DFT results

intermetallic Sc2VPd3 (P2/m) | r²SCAN | volume per atom 16.9 Å³ per atom
zincblende Sn0.5Ge0.5, (001)-plane biaxial strain: +4.5%, cell clamped out of plane | PET-OMat-S (machine-learned potential) | energy relative to the unstrained structure 32.27 meV atom⁻¹ | direction-averaged in-plane stress σip (positive for tension) 3.474 GPa
CaLaS2 (R-3m) | r²SCAN | ΔEf -2.41 eV per atom
cooperite (PtS), (110) in-plane biaxial strain of -2.4% | PBEsol (remark: without LO-TO splitting) | highest-frequency Γ mode without LO–TO splitting 491 cm⁻¹
intermetallic AuIn2Sn (I-4m2) | HSE06 | theoretical electronic band gap 0.00 eV
SSeTe2Zn4 (R3m) | PET-OMat-S (machine-learned potential) | ΔEf -0.57 eV per atom
tin sulfide (Sn3S) (R-3c) | MS1 | ΔEf 0.06 eV per atom
NaLi2ScP2 (P-3m1) | PBEsol | minimum optical phonon frequency ω_min at the Γ point (imaginary modes negative) 94.31 cm⁻¹